Task: estimate the DFT-r2SCAN result for Ru at the Σ9 (221)[1-10] symmetric tilt grain boundary in fcc Cu (1.3 solute atoms per nm²) (remark: this method missed its lab check; the solute's site lies off the boundary plane).
Answer: E<sub>seg</sub> at the most stable site (reference: most stable site in bulk Cu, negative = bound) 0.02 eV